Computed values

Task: estimate the DFT-HSE06 result for a CdSe(001) slab (space group P4₂/mnm) (4.3-Å-thick slab).
Answer: ionization potential 6.55 eV
Experimentally, CdSe (wurtzite, P63mc) has an ionisation energy of 6.5 eV.

Q: What does SG4 give for a Mg₅S₄Se(100) slab (space group I4/mmm) (5.6-Å-thick slab)?
A: The ionization potential is 3.93 eV.